| crystal | system | theory | remark | result |
|---|---|---|---|---|
| cyclopentadiene (C5H6) on the mixed Co/Si termination of CoSi(100) | - | rev-vdW-DF2 | this method missed its lab check | adsorption energy (negative if bound) -1.57 eV; formation energy (against CH4(g) and H2(g)) 4.43 eV |
| H loss from cyclo[C(CHCH$_{3}$)CHCHCHCH]* to the surface, giving cyclo[C(CHCH$_{2}$)CHCHCHCH]* + H*, on Ir(211) | - | optB88-vdW//rev-vdW-DF2 | not checked against measurements | reaction energy (each species adsorbed separately) -0.46 eV |
| NH$_{3}$/α-cristobalite SiO$_{2}$(101) with 4.9 Si–H nm⁻² | coverage 0.61 per nm², intact | r2SCAN+rVV10 | not checked against measurements | adsorption energy (negative if bound) -0.25 eV |
| an extra Al atom in organosilicate glass (SiCOH) with two methyl groups to three Si | charge 0, mean over cells' lowest sites | DD-PBE0 on r2SCAN geometries | not checked against measurements; the glass is a bond-switching model | solution energy (against a free Al atom) -1.11 eV |
| near-interface W_In plus H in an a-Al$_{2}$O$_{3}$/a-In$_{3}$GaZn$_{2}$O$_{8}$ stack | 0.3 Å into the amorphous In3GaZn2O8 from interface 1 | TASK | one site in one model; a metastable level in HSE06; the glass itself may hold the carrier; the same calculation in HSE06 missed its lab check | transition level above valence band of amorphous In3GaZn2O8 (+4/+3) 1.89 eV; transition level above valence band of amorphous In3GaZn2O8 (+3/+2) 0.87 eV |
| amorphous InGaZnO4 of low density (4.75 g/cm³) | Ga atom (neighbours O at 1.81, 1.82, 1.85 and 1.91 Å; nearest metal Ga at 3.10 Å), defect-free, quenched sample 6 | r2SCAN ΔSCF | not checked against measurements; a learned potential made the glass | core-level Ga 2p binding-energy shift (relative to its element's mean in the defect-free film) -0.45 eV |
| bare (111) face of copper | tricarbonyl(trimethylenemethane)ruthenium adsorbed on a full inhibitor layer of 1-hexyne (bound by BuCCH → C6H9* + ½ H2; 6.1 per nm²), less one molecule per cell,, 1.48 nm² cell, gas at 10 Pa | transition-state theory on optB88-vdW//r2SCAN+rVV10 | not checked against measurements; with estimated vibrations | log10 of the equilibrium fractional coverage by the intact molecule, ignoring reactions (250 °C) -8.2 |
| beta-Si$_{3}$N$_{4}$ | nitrogen vacancy (VN), charge 0, spin 1/2, on the N site with 3 Si at a mean 1.73 Å, about Cs symmetry, nucleus: Si with 3 N at 1.73 to 1.74 Å, with the most spin | HSE06 | the isotropic part lacks core polarization | isotropic ²⁹Si hyperfine coupling a -796 MHz; axial ²⁹Si hyperfine coupling b (A∥ = a + 2b) -49.5 MHz |